Simulation summary

1. Cs2AgCl (R3m): DFT (PBEsol) Debye temperature derived from elastic moduli 96.70 K